formula  symmetry  system  method  remark  substitutional energy [eV]
alpha-NiMoO4  C2/m  Pt substituting for Ni (site 2 of 2), 1 in 4  r2SCAN+rVV10  -  3.67
tetragonal perovskite HfO3Sr  -  Mg replacing Sr, 1 in 6  DFT-PBEsol  doubtful: the cell's symmetry or starting geometry may have kept it from a lower structure  2.80
NiPt2Y3  P21/m  Sr replacing Y (next to 1 Ni and 6 Pt), 1 in 12  DFT (LDA)  doubtful: it includes the strain energy of another functional's geometry  1.29
O4SnSr2  Cmce  Ti replacing Sr, 1 in 8  SevenNet-l3i5 (machine-learned potential)  -  0.69
AsCNbTa  P-6m2  Ga replacing As (next to 6 Nb), 1 in 8  OFR2  doubtful: it includes the strain energy of another functional's geometry  0.72
Ag2GeSSe2  Cmc21  In replacing Ge, 1 in 6  optPBE-vdW  doubtful: it includes the strain energy of another functional's geometry  -0.34
wurtzite AsIn  -  Ge replacing In, 1 in 18  r2SCAN+rVV10  doubtful  1.26
O5Ta2  Cmmm  Sn replacing Ta, 1 in 8  revTPSS  doubtful: it includes the strain energy of another functional's geometry  5.60
rhombohedral BiFeO3  -  Sb replacing Fe, 1 in 8  DFT-r2SCAN  doubtful  2.01
Co6IrNi5  Cmmm  Cu replacing Co (next to 4 Co, 2 Ir and 6 Ni), 1 in 18  DFT-r2SCAN  -  0.30
CNNbTi  I41md  Ta replacing Nb, 1 in 8  r2SCAN+SOC  doubtful: it includes the strain energy of another functional's geometry  -0.10
MoS6Se2W3  Imm2  Te replacing Se, 1 in 4  r2SCAN+D3(BJ)  -  0.99
Cu4HfIr  F-43m  Pd replacing Ir, 1 in 4  DFT-PBEsol  -  -0.47
AgCu7  Fmmm  Au replacing Cu (site 2 of 3), 1 in 28  vdW-DF2  doubtful: it includes the strain energy of another functional's geometry  -0.06
AgInTe4Zn2  I-42m  Cd replacing In, 1 in 4  r2SCAN+rVV10  doubtful: it includes the strain energy of another functional's geometry  0.55
pyrite-type PdSe2  -  Ca replacing Pd, 1 in 16  DFT-HSE06  doubtful: it includes the strain energy of another functional's geometry  -2.55
Ca2GaIr2Si  P4mm  Mg replacing Ca (8-fold site), 1 in 8  r2SCAN+SOC  doubtful: it includes the strain energy of another functional's geometry  0.70
MnRh2Ti  P4/mmm  Ni replacing Mn, 1 in 8  DFT-PBEsol  -  0.28
IrYZn  P31m  Cu replacing Zn, 1 in 9  r2SCAN+SOC  doubtful: it includes the strain energy of another functional's geometry  0.63
fergusonite YNbO4  C2/c  K substituting for Y, 1 in 4  r2SCAN+rVV10  -  10.63
HfSeTe3Zr  Cm  I replacing Te (site 2 of 3), 1 in 18  rev-vdW-DF2  doubtful: it includes the strain energy of another functional's geometry  -0.45
Ba2CaSr  P4/mmm  La replacing Sr, 1 in 8  DFT-r2SCAN  -  0.47
CN4Si2  Pc  Ni replacing Si, 1 in 8  DFT-HSE06  doubtful: the cell isn't fully relaxed  6.47
NaBaScSi2O7  P21/m  H substituting for O (site 1 of 5), 1 in 14  DFT-HSE06  -  7.00